## TlSe-type InGaTe2, Au_In center, Au doping level: 25%
DFT (r2SCAN) results
unit-cell edge length a: 8.264 angstrom
cell parameter along the c axis: 6.820 angstrom
average distance from the dopant site to its 10 nearest neighbors: 3.400 angstrom
per-atom volume change ΔV/V_0: -5.798 %